Calculated properties

r²SCAN predicts that CeMgN₂ (space group Pnma, No. 62) has a volume of 13 Å³ per atom.